First-principles data

BaHAt [P4/nmm] / r2SCAN+rVV10 / density ρ 6.43 g/cc / formation energy with respect to competing phases -50 meV/atom
BaCdI4 [I41/a] / r2SCAN+rVV10 / formation energy per atom -1.37 eV/atom
tetragonal Nb₅Sb₄ [I4/m, no. 87] / GGA-PBE / net magnetic moment μ 0.00 Bohr magnetons per atom
Cs2Cu4ClF11 [Pnn2] / r²SCAN / average volume per atom 15.6 Å3/atom
Y5Fe2Te2 [Cmcm] / r²SCAN / net magnetic moment μ 0.00 Bohr magnetons per atom
cubic Na₃AuO [Pm3̄m, no. 221] / HSE / calculated energy gap 1.81 eV
rhombohedral BaSbO₃ [R3̄, no. 148] / DD-r2SCANH with spin-orbit coupling / energy by which the lowest direct gap exceeds the band gap with the DD-r2SCANH functional 1.16 eV
hexagonal CaInGe [P6₃/mmc, no. 194] / r²SCAN / incompressibility 47 GPa